HO2⁻-mediated Ge–H bond oxidation of the SiGe model cluster Ge(GeH3)(SiH3)2–H in aqueous solution, oxidation in a single elementary step, 1 molar etchant, 3 more waters included explicitly | PBE0-D3(BJ)/SMD//B3LYP-D4 (remark: this method missed its lab check; the change with temperature is unreliable; ωB97M-V's barriers for Ge and SiGe are far above those from measured etch rates) | decadic logarithm of the Eyring–Polanyi rate per bond in s⁻¹ at 80 °C with etchant at 1 mol dm⁻³: -4.0
dissociation of adsorbed MoO2Cl2 into adsorbed MoO2Cl and Cl on Al-precovered Mo(110) (14.3 Al atoms per nm²), 1.12 nm² of surface per periodic cell | harmonic transition-state theory on optB88-vdW//rev-vdW-DF2 (remark: the same calculation in rev-vdW-DF2 missed its lab check on clean surfaces' barriers; it may split as it lands; may be too fast, as any rise to the separated fragments isn't counted) | log10 of the forward rate coefficient in s⁻¹ at 200 °C: 10.5 | log10 of the forward rate coefficient in s⁻¹ at 300 °C: 10.9 | log10 of the forward rate coefficient in s⁻¹ at 400 °C: 11.2
amorphous multicomponent oxide with In, Ga and Zn cations in a mole ratio of 1:1:4, O atom (bonded to 1 In, 1 Ga and 2 Zn; 3.95 Å from the defect) at interstitial H (charge -1; as a hydroxyl; nearest metals Zn at 2.3 Å, Zn at 2.5 Å, Zn at 2.5 Å, Zn at 2.6 Å and Zn at 2.9 Å) | HSE06 on r2SCAN geometries (remark: such values missed their lab check; a learned potential made the glass; metals trap two of the electrons, and in HSE06 such forms are almost never as stable as charge +1; includes a lasting rearrangement of the glass) | ¹⁷O QCC (C_Q): 2.10 MHz
diffusion of the pair of substitutional Sb and a vacancy on Si sites along the (110) twin boundary in MnP-type NiSi | PBEsol (remark: not checked against measurements) | ΔE_seg (reference: same defect in bulk NiSi, negative = segregation favored): -0.94 eV
gas-phase metathesis reaction Sc(N(CH3)2)3 + Al(CH3)3 ⟶ Sc(N(CH3)2)2(CH3) + Al(N(CH3)2)(CH3)2 | ωB97M-V//ωB97X-D3(BJ) (remark: not checked against measurements) | enthalpy of reaction at 298 K: 13.2 kJ/mol | free enthalpy of reaction Δ_rG at 100 °C and 1 bar: 10.5 kJ/mol | free enthalpy of reaction Δ_rG at 200 °C and 1 bar: 9.3 kJ/mol | free enthalpy of reaction Δ_rG at 300 °C and 1 bar: 7.9 kJ/mol | free enthalpy of reaction Δ_rG at 400 °C and 1 bar: 6.4 kJ/mol
a-In-Ga-O (cation ratio In:Ga = 1:5), Ga atom (bonded to 4 O; 3.82 Å from the defect) at an O vacancy holding one H (charge -1; as H on metal; the missing O was bonded to 1 In and 2 Ga; nearest metals Ga at 1.3 Å, Ga at 2.0 Å, In at 2.2 Å, Ga at 3.5 Å and Ga at 3.6 Å) | LAK on r2SCAN geometries (remark: such values missed their lab check; a learned potential made the glass; metals trap two of the electrons, and in HSE06 such forms are almost never as stable as charge +1) | ⁷¹Ga QCC (C_Q): 15.6 MHz
rhodium [#225], free-standing wire, 1.67 nm across and running along [110],, periodic cell containing 43 atoms | RPBE on rescaled r2SCAN geometries (remark: not checked against measurements) | energy per atom relative to the bulk crystal at 0 K: 0.427 eV per atom | excess energy per unit nominal surface area at 0 K: 2.03 J/m2
amorphous In-Ga-Zn oxide (In:Ga:Zn = 1:4:1), Ga atom (neighbours O at 1.88, 1.90, 1.94 and 2.34 Å; nearest metal Zn at 2.84 Å; 1.65 Å from the defect) with the most spin in its sphere at an O vacancy (charge +1; the missing O was bonded to 2 Ga and 1 Zn; nearest metals Ga at 1.7 Å, Zn at 1.7 Å, Ga at 2.9 Å, Ga at 3.1 Å and Ga at 3.3 Å) | r2SCAN (remark: a learned potential made the glass; this form is never the stable one in HSE06) | s-like net spin within the atom's PAW radius: 0.122 electrons | n_p↑ − n_p↓ within the atomic PAW sphere: 0.091 electrons | d spin density integrated over the atom's PAW sphere: 0.004 electrons
surface reaction CH2C(C)C(C)CH2_ads → CH2C(C)CC_ads + CH2_ads at the Al/Ru-terminated (110) surface of RuAl | rev-vdW-DF2 (remark: this method missed its lab check) | activation barrier relative to the adsorbed reactant: 1.36 eV
6-layer WSe2 slab with layer registry AbA BcB CaC AbA BcB AbA, anions in capitals, site letters run upward through the stack, cations lowercase and anions uppercase | rev-vdW-DF2 (remark: not checked against measurements) | calculated VBM–CBM gap: 0.98 eV
intermediate of the gas-phase reaction Mo(N(CH3)2)4 + cyclo[OSiH2OSiH2] → Mo(OSiH2OSiH2N(CH3)2)(N(CH3)2)3, singlet, with both the old and the new bonds; second reactant: a molecular model of a siloxane ring of two Si; surface modeled: silica | ωB97X-V | r_Si–N (bond formed during the reaction): 1.98 Å | MBO of the Si–N bond that forms in the reaction: 0.59
bare W(110), band of the C-C stretch of CH3 bonded to C (mixed with the wag of CH2 bonded to C and Ru; rock of CH2 bonded to C and Ru; the higher in wavenumber of 2 such; one mode per cell) at the reacting site after the step Ru(dmbd)(CO)3 → Ru(dmbd)(CO)2* + CO* (dmbd = 2,3-dimethylbutadiene), 1.1 nm² cell | PBEsol (remark: such values missed their lab check in r2SCAN+rVV10; the product may have lower forms) | ν̃_harm: 880 cm-1
wurtzite gallium nitride, pair made of the nitrogen self-interstitial and a substitutional scandium impurity at the gallium site (N_i–Sc_Ga), charge 0, spin 1/2, about C1 symmetry, nucleus: Ga with 4 N at 1.92 to 1.94 Å, 2.75 Å from the atom with the most spin | DD-PBE0 on HSE06 geometries | ⁶⁹Ga quadrupole coupling constant: 19.9 MHz | local spin population from Voronoi analysis: 0.029 electrons
aqueous cleavage of the Ge-S bond of Ge(OH)3-SGeH3 (a cluster model of sulfur-passivated germanium) by HF, microsolvated by 3 extra waters, 1 mol/L etchant, associative route | PBE0-D3(BJ)/SMD//B3LYP-D4 (remark: this method missed its lab check) | free energy of activation ΔG_act (25 °C, max. rise from reactants or any prior minimum): 67.3 kJ/mol | decadic logarithm of the Eyring–Polanyi rate per bond in s⁻¹ at 25 °C with etchant at 1 mol dm⁻³: 1.0
Ru(acac)2(CO)2 adsorbed on Ru(10-15) precovered with 4.1 CH3 per nm², 1.69 nm² cell, acac: acetylacetonate | rev-vdW-DF2 | Bader net charge Q_ads: -1.41 e | ΔΦ (after minus before adsorption): -0.27 eV | highest-frequency harmonic mode of the adsorbate: 3111 cm-1
SiH4 adsorbed on the Si-terminated Mo3Si(110) surface pre-covered by 17.7 F nm⁻², 1.35 nm² of surface per periodic cell | optB88-vdW//rev-vdW-DF2 (remark: the same calculation in rev-vdW-DF2 missed its lab check on clean surfaces; the surface itself rearranges; it may split as it lands; it binds differently on the clean surface) | E_ads − E_ads(clean surface), positive if weaker: 0.98 eV